DFT results

PBE0-D3(BJ)/SMD//B3LYP-D4 run on the aqueous oxidation of the Ge-Si bond of Ge(SiH3)F2-SiH3 (a cluster model of SiGe) by peracetic acid, 3 further explicit waters, etchant at 1 mol/L, multistep oxidation (remark: this method missed its lab check; the change with temperature is unreliable; ωB97M-V's barriers for Ge and SiGe are far above those from measured etch rates) finished: log10 of the Eyring rate per bond in s⁻¹ (80 °C, 1 mol/L of etchant) = 1.5
ωB97M-V/C-PCM//B3LYP-D4 run on aqueous cleavage of the Zn-O bond of Zn(OH)(H2O)2-OIn(OH)2(H2O) (a cluster model of an oxide of In, Ga, Zn or Sn, such as IGZO or ITO) by HF with H3O⁺, 3 further explicit waters, etchant at 1 mol/L, its parts already together, a path on which the metal first binds the new group (remark: this method missed its lab check; the change with temperature is unreliable; the metal has fewer neighbors than in many solids, so may react far more easily than its film; the metal may hold too few waters; ωB97M-V's barriers on metals are below measured ones; forms with a further bridge, which can be much lower, were left out) finished: log10 of the Eyring rate per bond in s⁻¹ (80 °C, 1 mol/L of preassociated etchant) = 5.4
r2SCAN-D4/SMD//B3LYP-D4 run on the aqueous oxidation of the Ge-H bond of GeH(SiH3)F-H (a cluster model of SiGe) by H2O2, 3 further explicit waters, etchant at 1 mol/L, multistep oxidation (remark: this method missed its lab check; the change with temperature is unreliable; ωB97M-V's barriers for Ge and SiGe are far above those from measured etch rates) finished: log10 of the Eyring rate per bond in s⁻¹ (80 °C, 1 mol/L of etchant) = -2.8
ωB97M-V/C-PCM//B3LYP-D4 run on aqueous cleavage of the Si-Sb bond of SiH2(OH)-SbH2 (a cluster model of antimony-doped silicon) by F⁻, 3 further explicit waters, etchant at 1 mol/L, associative path (remark: this method missed its lab check; the change with temperature is unreliable) finished: log10 of the Eyring rate per bond in s⁻¹ (80 °C, 1 mol/L of etchant) = 5.9
PBE0-D3(BJ)/SMD//B3LYP-D4 run on aqueous cleavage of the Si-Si bond of SiH2-SiH2 in the ring SiH2(SiH2)3 (a cluster model of amorphous silicon) by water, 3 further explicit waters, in pure water, direct path with no adduct (remark: this method missed its lab check; the change with temperature is unreliable) finished: log10 of the Eyring rate per bond in s⁻¹ (80 °C, in pure water) = -2.2, log10 of the Eyring rate per bond in s⁻¹ (160 °C, in pure water) = -0.7
r2SCAN-D4/SMD//B3LYP-D4 run on the aqueous cleavage of the Sn-O bond of Sn(OH)3-OGa(OH)2(H2O) (a cluster model of an oxide of In, Ga, Zn or Sn, such as IGZO or ITO) by HCl, 3 further explicit waters, etchant at 1 mol/L, its parts already together, a path on which the metal first binds the new group (remark: this method missed its lab check; the change with temperature is unreliable; the metal has fewer neighbors than in many solids, so may react far more easily than its film; the metal may hold too few waters; ωB97M-V's barriers on metals are below measured ones; forms with a further bridge, which can be much lower, were left out) finished: log10 of the Eyring rate per bond in s⁻¹ (80 °C, 1 mol/L of preassociated etchant) = 5.7
PBE0-D3(BJ)/SMD//B3LYP-D4 run on Ge–H oxidation reaction between the germanium model cluster GeH2(GeH3)-H and H2O2 in water, 3 further explicit waters, etchant at 1 mol/L, one-step oxidation (remark: this method missed its lab check; the change with temperature is unreliable; B3LYP-D4 and ωB97M-V disagree, so the saddle may be misplaced; ωB97M-V's barriers for Ge and SiGe are far above those from measured etch rates) finished: log10 of the Eyring rate per bond in s⁻¹ (80 °C, 1 mol/L of etchant) = -7.9
LC-ωPBE-D3(BJ)/SMD//B3LYP-D4 run on HF2⁻-induced Ge–Ge cleavage of Ge(GeH3)F2-GeH3 in water (cluster model for Ge), 3 further explicit waters, etchant at 1 mol/L, associative path (remark: this method missed its lab check; the change with temperature is unreliable; the vibrations don't confirm a saddle; B3LYP-D4 and ωB97M-V disagree, so the saddle may be misplaced; ωB97M-V's barriers for Ge and SiGe are far above those from measured etch rates) finished: log10 of the Eyring rate per bond in s⁻¹ (80 °C, 1 mol/L of etchant) = -11.0